Crystal; Method; Remark; log10 k_fwd (s⁻¹) at 200 °C; log10 k_fwd (s⁻¹) at 300 °C; log10 k_fwd (s⁻¹) at 400 °C; log10 of the reverse reaction rate per site in s⁻¹ at unit coverages and 300 °C
surface reaction cyclo[CH2CH2CH2CH2CH2CH](ads) → cyclo[CH2CH2CH2CH2CHCH](ads) + H(ads) on Ru(10-15); harmonic transition-state theory on rev-vdW-DF2; this method missed its lab check on barriers; 12.9; 13.0; 13.0; 6.6